DFT results

MgLaGe2 in P4/mmm / HSE06 (remark: without LO-TO splitting) / highest optical phonon frequency at Γ: 219 1/cm
Sb4Se3 in Pnma, at a pressure of 0.5 GPa / rVV10 (remark: without LO-TO splitting) / highest optical phonon frequency at Γ: 193 1/cm
Pb2CdI6 in P-31m, biaxial ε∥ = -2.25%, (0001) plane / rVV10 (remark: without LO-TO splitting) / highest optical phonon frequency at Γ: 120 1/cm
NaAgHgGeSSe3 in P1, biaxial ε∥ = +1%, (010) plane / PBEsol (remark: without LO-TO splitting) / highest optical phonon frequency at Γ: 354 1/cm
FrCsPb2F6 in Fm-3m, biaxially strained by -2.4% in the (111) plane, cell otherwise fixed / HSE06 (remark: without LO-TO splitting) / highest optical phonon frequency at Γ: 446 1/cm
Y3AuZn2 in P-3m1 / PET-OMAD-S (machine-learned potential) (remark: without LO-TO splitting) / highest optical phonon frequency at Γ: 158 1/cm
Al2SnS in I-42d / r²SCAN (remark: without LO-TO splitting) / highest optical phonon frequency at Γ: 352 1/cm
SnCdS2 in P-3m1, on the lattice of SnHgS2 / PET-MAD-S 1.6 (machine-learned potential) (remark: without LO-TO splitting) / highest optical phonon frequency at Γ: 348 1/cm